hybrid DFT (HSE06) run on HgMnS₂ [C2/m, no. 12] finished: theoretical least direct gap = 1.67 eV
PBEsol+DMFT at 600 K with a fixed double counting run on SnRu₇O₁₆ [Cmmm, no. 65], double counting: fixed, bands: pbesol, kelvin: 600 finished: magnetic ions' share of the states at the poorer edge of the gap by DMFT, taken as 0 if there is no gap or a wide band sets it = 0.00 %
DFT (r2SCAN) run on CaFe₄As₁₂ [Im3̄, no. 204], (100) surface plane finished: surface energy = 0.93 J/m²
DFT (r2SCAN) run on BaCaZr₂O₆ [Imm2, no. 44] finished: volume = 14.0 Å³ per atom
DFT (r2SCAN) run on Cd2BeO3 [Cmc21] finished: magnetic moment = 0.00 μB per atom
DFT (r2SCAN) run on LiCuBe₄ [F4̄3m, no. 216], (211) surface plane finished: surface energy = 2.15 J/m²
GW (G0W0@r2SCAN) run on B₆C₂F₁₂ [R3̄, no. 148] finished: theoretical band gap = 11.10 eV
hybrid DFT (HSE06) run on LuB₃O₆ [Pca2₁, no. 29] finished: theoretical least direct gap = 7.82 eV
r2SCAN+rVV10 run on Bi2Pt3S6 [P-3m1] finished: formation energy = -0.41 eV per atom
DFT (r2SCAN) run on Al₂WO₆ [P3̄1m, no. 162] finished: magnetic moment = 0.00 μB per atom
G0W0@r2SCAN run on stishovite (SiO₂) [P4₂/mnm, no. 136] finished: theoretical excess of the least direct gap over the band gap by G0W0, before the exciton = 0.00 eV
r2SCAN+rVV10 run on Ta2S5 [P21/m] finished: volume = 19.3 Å³ per atom
r2SCAN+rVV10 run on AgSbSe [Pnma] finished: formation energy = -0.09 eV per atom
HSEsol run on RbHgF₂ [P1̄, no. 2] finished: theoretical least direct gap = 3.17 eV, density = 6.18 g/cm³, energy above competing phases = 57 meV/atom
r2SCAN+rVV10 run on MgSb₂SiTe₆ [P3̄, no. 147] finished: volume = 30.7 Å³ per atom
the RPA on a reaction (on r2SCAN's orbitals, with some energies from r2SCAN+U) run on BeMnF₆ [Cc, no. 9], reaction: cathode_Li (remark: from its rivals and with the correction of another form of a product) finished: mean voltage with Li down to 1.5 V by the RPA = 3.52 V